Sc4CuRuAg4 (Cmmm, orthorhombic) / HSE06 hybrid DFT (remark: doubtful: the cell and its end members may not have kept one structure) / ΔH_mix relative to Sc2RuAg2 (I4/mmm) and Sc2CuAg2 (I4/mmm) 14.42 meV atom⁻¹